Calculations on MgZnGe₂O₆ (R3, No. 146) with rigid-ion Morse (force field) yield an incompressibility of 189 GPa.
Calculations on CdGa₄As₄Se(11-20) (R3m, No. 160) (slab thickness = 6.2 Å) with PBE yield a conduction band minimum below the vacuum level of 4.52 eV.
Calculations on VSn₂S₃Se₃ (Cm, No. 8) with PBE+D3(BJ) yield an atomic volume of 22.1 Å³/atom.
Calculations on V_{Zr}⁰ in ZrMoSi (zirconium molybdenum silicide) (Fmmm, No. 69) (24-atom supercell) with PBE yield a D(E) averaged from about 0.4 eV below to about 0.4 eV above EF of 0.710 states/eV per atom.
Calculations on Fe₂Ni₃ intermetallic (Immm, No. 71) with PBE yield a lattice parameter a of 2.512 Å, a lattice parameter b of 3.533 Å, a length of lattice vector c of 12.65 Å, a density ρ of 8.512 g cm⁻³, a mean NN distance of 2.495 Å and a smallest interatomic separation of 2.491 Å.
With HSE06@PBE, we obtain for the (11-20) face of LaYO₃ (lanthanum yttrium oxide) (P-3m1, No. 164) (slab thickness = 5.7 Å) a calculated band gap Eg of 3.82 eV.
Calculations on ordered GaP₀.₇₅As₀.₂₅ (P-4m2, No. 115) with PBE yield a lattice parameter a of 3.935 Å and a length of lattice vector c of 11.12 Å.
Calculations on ZnWO4 (P2/c) with PBE yield a formation energy per atom of -1.91 eV/atom. Experimentally, it has a formation enthalpy of -294.6 kcal/mol (sanmartinite, 298 K).
Calculations on the (010) surface of Al3P2As (Imm2) (11.8 Å film) with PBE yield an ionization potential of 5.48 eV.
With WC, we obtain for a (110) film of AgCl (about 10 Å thick) a calculated band gap Eg of 0.79 eV.
With r²SCAN, we obtain for Sb_{Ge} (site 3 of 3) in ordered Ge₁.₅Si₁.₅N₄ (Pm, No. 6) (substituted fraction x = 1/6) (remark: doubtful: it includes the strain energy of another functional's geometry) a substitution energy of 4.46 eV.
Calculations on ordered Zn₀.₇₅Cd₀.₂₅O (Pm-3m, No. 221) with optB88-vdW (remark: doubtful: the cell and its end members may not have kept one structure) yield a ΔH_mix relative to CdO (Fm-3m) and ZnO (Fm-3m) of 93.84 meV per atom.
With PBEsol, we obtain for ScGaO₃ (scandium gallium oxide) (R3c, No. 161) an atomic volume of 10.6 Å³/atom.
With PBE, we obtain for Cd₃Hg₂S₃Se₂ (R3m, No. 160) a lattice parameter a of 4.285 Å and a length of lattice vector c of 52.51 Å.
With PBEsol, we obtain for the (10-11) surface of Al3Ni2 (R-3m) (9.5 Å film) a work function φ of 4.36 eV.
With PBEsol, we obtain for Pb substituting for Sb in chalcostibite CuSbS2 (Pnma) (1 in 8) (remark: doubtful: it includes the strain energy of another functional's geometry) a substitution energy of -0.08 eV.